According to LAK, RuCoNiGe6 [C2/m] has a density of states within about 0.4 eV of the Fermi level of 0.406 states/eV per atom.
According to PBE, Mg2HgSeTe2 [I-4m2] (on the lattice of Cd2HgSeTe2) has a theoretical band gap of 0.75 eV.
At the PBE+D3(BJ) level, HfSnS4 [P-3m1] shows a shear modulus (Hill average) of 25.51 GPa, a Young's modulus (Hill average) of 62.53 GPa, an elastic constant C11 of 137.2 GPa, an elastic constant C12 of 30.24 GPa and an elastic constant C13 of 10.24 GPa.
At the PBEsol level, CuAlO2 [Pna21] (+3% biaxial strain in the (010) plane, other dimensions held) shows a theoretical smallest direct gap of 0.677 eV.
At the PBE level, AuCuV2Se4 [P-6m2] (on the lattice of AuCuV2S4) shows a density of states within about 0.2 eV of the Fermi level of 0.381 states/eV per atom.
At the PBEsol level, ordered Hf0.25Ti0.75O2 [C222] (at 8 GPa) shows a mean electron mass of 0.60 m_e.
At the LDA level, AgTiAl2 [P-6m2] shows a volume of 15.6 Å³/atom.
At the PBE level, AgAl2S4 [I4/mmm] shows a density of states within about 0.2 eV of the Fermi level of 0.549 states/eV per atom.
According to r2SCAN, MnZn2Bi2O8 [P21/c] has a net moment of 0.09 μB/atom.
At the SCAN level, alpha-GeTe [R3m] (at 1.5 GPa) shows a theoretical smallest direct gap of 0.380 eV.
At the PBEsol level, ordered Mg0.5Zn0.5O [C2/m] (-3.6% uniaxial strain along [100], other dimensions held) shows a mean distance to the nearest neighbour of 2.084 Å, a shortest distance from O to its first shell of neighbours of 2.076 Å and a longest distance from O to its first shell of neighbours of 2.132 Å.
At the SevenNet-l3i5 (machine-learned potential) level, Y4HfZrSi2O14 [Cm] shows an energy of formation of -3.31 eV/atom.
According to PBEsol, ordered Mg0.375Cd0.625 [P3m1] (+1.5% uniaxial strain along [1-100]) has a mean transverse strain of -0.450 %.
At the r2SCAN level, CaPd2Ge2 [I4/mmm] (remark: doubtful: it includes the strain energy of another functional's geometry) shows an energy of formation of -0.73 eV/atom.
At the PBE level, VMoC2 [P4/mmm] (+1.5% biaxial strain in the (110) plane) shows a volume of 10.0 Å³/atom.
According to GFN1-xTB (tight binding), titanium(IV) sulfide (TiS2) [P-3m1] (+3% biaxial strain in the (0001) plane, other dimensions held) (remark: doubtful: it relaxed to a cell whose proportions differ from the given one's by over 8%; without LO-TO splitting) has a top optical phonon of 297 cm-1.